tetragonal Sr4CaBi2O2 [P4/mmm]
functional: SevenNet-0 (machine-learned potential)
formation energy: -1.76 eV atom⁻¹